Computed values

## HfTa3Zr4 (space group Cmmm)
MACE-MPA-0 (machine-learned potential) results
volume per atom: 21 Å³/atom

## ScPd2Ni (space group P4/mmm), spins ferromagnetic
BEEF-vdW results
D(E) averaged from about 0.4 eV below to about 0.4 eV above E_F: 0.889 states/eV per atom
spin polarization near E_F: -13.71 %
max. atomic spin moment m_s: 0.175 Bohr magnetons

## InGa4Al2Sb7 (space group R3m), -3% biaxial strain in the (0001) plane
HSE results
calculated band gap E_g: 0.7 eV

## ordered AgGaS0.5Te1.5 (space group P1, #1), P1 ordering, 58% unlike pairs
r²SCAN results
volume per atom: 28 Å³/atom